DFT results

vysotskite (PdS) (space group P42/m); r²SCAN; density 6.61 g/cm³; energy above competing phases -128 meV/atom; cohesive energy 3.99 eV/atom; vs lab value: density 6.6 g/cm³ (tetragonal, 298.15 K), cohesive energy 3.8 eV per atom